Simulation summary

With WC, we obtain for TiPtSi₂ (#11) (under biaxial strain of +0.75% in the (001) plane) a volume of 15.6 Å^3/atom.